{"compound": "TaNb2N3", "space_group": "Cmcm, no. 63", "system": "Cmcm order with 33% unlike pairs", "method": "PBE", "ΔHf [eV atom⁻¹]": -1.1}
{"compound": "NdNiP", "space_group": "P63/mmc", "method": "PBE", "unit-cell edge length a [Å]": 3.964, "unit-cell edge length c [Å]": 16.18}
{"compound": "La2RuAlO6", "space_group": "P4/mmm, no. 123", "method": "PBEsol", "volume [Å3/atom]": 11}
{"compound": "chalcopyrite NaPN2", "space_group": "I-42d, no. 122", "system": "-2.4% biaxial strain in the (001) plane, other dimensions held", "method": "GW (G0W0@PBEsol)", "computed Eg (direct) [eV]": 6.846}